r²SCAN+rVV10 run on SnRb2TeS5 (Cmc2_1, orthorhombic) finished: formation energy per atom = -0.73 eV atom⁻¹
r²SCAN+U run on h-MnLuO3 (P6_3cm, hexagonal) finished: formation energy per atom = -3.04 eV atom⁻¹